| Crystal | Space group | System | Method | Result | expt. |
|---|---|---|---|---|---|
| MgTe2Zn | - | thin (110)-oriented layer, ~11 Å thick, outermost Te replaced by S | DFT-LDA | calculated band gap 1.42 eV | - |
| InNTi2 MAX phase | - | (11-20) surface plane, 7.6 Å thick film | HSE | calculated band gap 0.00 eV | bulk InNTi2 (Cr2AlC type, P63/mmc): band gap = 0 eV (a metal, no gap) |
| Se4Ti5 | I4/m, no. 87 | La_Ti (7-fold site), 6.67% La-doped | BEEF-vdW | electronic density of states near the Fermi level (within about 0.4 eV) 0.831 states/eV per atom | - |
| CsCaI3 | Cmcm | Te substituting for I (5-fold site), 1 in 18 | r2SCAN+D3(BJ) | total magnetization of the cell 1 Bohr magnetons; maximum site-projected spin moment 0.650 Bohr magnetons | - |